Calculated properties

Compound, Symmetry, System, Method, Remark, "Lowest-formation-energy charge state in the dislocation core, EF at midgap [e]", Equilibrium charge state q in the bulk for EF = E_VBM + Eg/2 [e], "ε(0/-1) − E_VBM,bulk at the core [eV]", (0/-1) transition level above the bulk valence band maximum for the defect in bulk material [eV], (-1/-2) transition level above the bulk valence band maximum for the defect in bulk material [eV]
AsGa, "F-43m, cubic", "Ni_Ga substitutional defect at a 30° Shockley partial with Ga core, Burgers vector 1/6⟨112⟩, line along ⟨110⟩, glide plane (111), core structure: glide set, with its core atoms paired along the line, one defect per 16.0 Å of line", HSE06 on r2SCAN geometries, not checked against measurements, 0.00, -1, 1.03, 0.11, 1.26